Task: estimate the HSE06 result for silver gallium oxide (AgGaO₂) (Pna2₁) (-0.5% biaxial strain in the (100) plane).
Answer: calculated E_g 1.84 eV
Experimentally, unstrained AgGaO2 (β, cristobalite structure, Pna21) has a band gap of 2.18 eV.

Task: estimate the MACE-MPA-0 (machine-learned potential) result for KAu₂P (I4̄2d) (remark: doubtful).
Answer: formation enthalpy -0.37 eV atom⁻¹